Computed values

r2SCAN predicts that a Zn atom (bonded to 4 O; 2.92 Å from the defect) at an O vacancy (charge +2; the missing O was bonded to 1 In, 1 Ga and 2 Zn; nearest metals Ga at 1.9 Å, In at 2.4 Å, Zn at 2.4 Å, Zn at 2.9 Å and Zn at 3.0 Å) in amorphous oxide with a metal composition of In:Ga:Zn = 3:1:2 (remark: such values missed their lab check; a learned potential made the glass; includes a lasting rearrangement of the glass) has a C_Q(⁶⁷Zn) of 15.2 MHz and an asymmetry parameter of the nuclear quadrupole interaction of 0.42.
LAK on r2SCAN geometries gives a Zn atom (bonded to 4 O; 3.70 Å from the defect) at interstitial H (charge -1; as a hydroxyl; nearest metals In at 2.6 Å, Zn at 2.6 Å, Ga at 3.0 Å, Ga at 3.0 Å and Ga at 3.1 Å) in amorphous InGaZnO4 of low density (5.24 g/cm³) (remark: such values missed their lab check; a learned potential made the glass; metals trap two of the electrons, and in HSE06 such forms are almost never as stable as charge +1) a C_Q(⁶⁷Zn) of 25.9 MHz.
HSE06 on r2SCAN geometries predicts that a Zn atom (bonded to 3 O; to 4 O without the defect; 1.72 Å from the defect) at an O vacancy (charge 0; the missing O was bonded to 1 In and 3 Zn; nearest metals Zn at 1.7 Å, In at 1.9 Å, Zn at 2.1 Å, Zn at 2.4 Å and Zn at 3.2 Å) in amorphous In-Zn mixed oxide with a molar In-to-Zn ratio of 1:3 (remark: such values missed their lab check; a learned potential made the glass; it may ionize in a larger cell) has a C_Q(⁶⁷Zn) of 22.6 MHz.
r2SCAN gives a Zn atom (neighbours O at 1.92, 1.96 and 2.06 Å; H at 1.63 Å; nearest metal Zn at 2.91 Å; 1.63 Å from the defect) at interstitial H (charge -1; as H on metal; nearest metals Zn at 1.6 Å, Zn at 1.8 Å, Zn at 2.3 Å, Zn at 3.1 Å and In at 3.3 Å) in amorphous In-Zn mixed oxide with a molar In-to-Zn ratio of 1:2 (remark: such values missed their lab check; a learned potential made the glass; usually not the lowest form at this charge; includes a lasting rearrangement of the glass) a C_Q(⁶⁷Zn) of 24.0 MHz and an asymmetry parameter of the nuclear quadrupole interaction of 0.19.
HSE06 on r2SCAN geometries predicts that a Zn atom (bonded to 5 O; 3.71 Å from the defect) at an O vacancy holding one H (charge -1; as H on metal; the missing O was bonded to 1 Ga and 2 Zn; nearest metals Ga at 1.5 Å, Zn at 1.7 Å, Zn at 1.8 Å, Zn at 2.7 Å and Ga at 3.3 Å) in amorphous In-Ga-Zn oxide (In:Ga:Zn = 1:3:6) (remark: such values missed their lab check; a learned potential made the glass; metals trap two of the electrons, and in HSE06 such forms are almost never as stable as charge +1) has a C_Q(⁶⁷Zn) of -6.2 MHz.
HSE06 on r2SCAN geometries gives a Zn atom (bonded to 4 O; 3.62 Å from the defect) at an O vacancy (charge 0; the missing O was bonded to 4 Zn; nearest metals Zn at 1.5 Å, Zn at 1.8 Å, Zn at 1.9 Å, Zn at 3.2 Å and Zn at 3.3 Å) in amorphous oxide with a metal composition of In:Ga:Zn = 1:1:4 (remark: such values missed their lab check; a learned potential made the glass; the sign means little, as η is near 1) a C_Q(⁶⁷Zn) of -23.0 MHz.
LAK on r2SCAN geometries gives a Zn atom (bonded to 4 O; 2.90 Å from the defect) at interstitial H (charge +1; as a hydroxyl; nearest metals In at 2.6 Å, In at 2.7 Å, Zn at 2.9 Å, In at 3.2 Å and In at 3.3 Å) in amorphous oxide with a metal composition of In:Ga:Zn = 4:2:3 (remark: such values missed their lab check; a learned potential made the glass) a C_Q(⁶⁷Zn) of 37.9 MHz.
HSE06 on r2SCAN geometries gives a Zn atom (bonded to 3 O; 3.65 Å from the defect) at interstitial H (charge +1; as a hydroxyl; nearest metals In at 2.6 Å, Zn at 2.7 Å, In at 2.7 Å, In at 2.7 Å and In at 2.8 Å) in amorphous oxide with a metal composition of In:Ga:Zn = 2:1:2 (remark: such values missed their lab check; a learned potential made the glass) a C_Q(⁶⁷Zn) of 55.7 MHz.
r2SCAN gives a Zn atom (bonded to 5 O at 1.92 to 2.35 Å) in amorphous oxide with a metal composition of In:Ga:Zn = 2:3:1 (defect-free, quenched sample 1) (remark: such values missed their lab check; a learned potential made the glass) a C_Q(⁶⁷Zn) of 24.9 MHz and an asymmetry parameter of the nuclear quadrupole interaction of 0.88.
LAK on r2SCAN geometries gives a Zn atom (neighbours O at 1.93, 1.96, 2.00 and 2.01 Å; nearest metal Zn at 2.79 Å; 2.26 Å from the defect) at an O vacancy (charge +2; the missing O was bonded to 1 In and 3 Zn; nearest metals Zn at 2.3 Å, Zn at 2.3 Å, Zn at 2.5 Å, In at 2.5 Å and Zn at 3.0 Å) in amorphous In-Zn mixed oxide with a molar In-to-Zn ratio of 1:1 (remark: such values missed their lab check; a learned potential made the glass) a C_Q(⁶⁷Zn) of 35.2 MHz and an asymmetry parameter of the nuclear quadrupole interaction of 0.23.
LAK on r2SCAN geometries gives a Zn atom (bonded to 6 O at 2.02 to 2.33 Å) in amorphous oxide with a metal composition of In:Ga:Zn = 1:3:2 (defect-free, quenched sample 2) (remark: such values missed their lab check; a learned potential made the glass) a C_Q(⁶⁷Zn) of 11.4 MHz.
HSE06 on r2SCAN geometries gives a Zn atom (bonded to 4 O; 3.72 Å from the defect) at interstitial H (charge +1; as a hydroxyl; nearest metals In at 2.5 Å, Ga at 2.5 Å, In at 2.6 Å, Ga at 3.0 Å and Ga at 3.0 Å) in amorphous In-Ga-Zn oxide (In:Ga:Zn = 1:2:1) (remark: such values missed their lab check; a learned potential made the glass; includes a lasting rearrangement of the glass) a C_Q(⁶⁷Zn) of 12.0 MHz.
HSE06 on r2SCAN geometries predicts that a Zn atom (bonded to 4 O at 1.92 to 2.02 Å) in amorphous In-Zn mixed oxide with a molar In-to-Zn ratio of 1:5 (defect-free, quenched sample 1) (remark: such values missed their lab check; a learned potential made the glass) has a C_Q(⁶⁷Zn) of -18.2 MHz.
HSE06 on r2SCAN geometries gives a Zn atom (bonded to 4 O at 1.87 to 2.12 Å) in amorphous oxide with a metal composition of In:Ga:Zn = 1:1:2 (defect-free, quenched sample 6) (remark: such values missed their lab check; a learned potential made the glass) a C_Q(⁶⁷Zn) of 26.4 MHz.